Simulation summary

Crystal	System	Functional	Sodium-23 electric quadrupole coupling constant eQV_zz/h [MHz]	Voronoi atomic spin population ρ [electrons]
MgO	Na–Ti defect pair (Na_Mg–Ti_Mg), charge 0, spin 1/2, about Cs symmetry, nucleus: Na with 6 O at 2.19 to 2.24 Å, part of the defect, 2.97 Å from the atom with the most spin	DD-PBE0 on HSE06 geometries	-0.47	0.001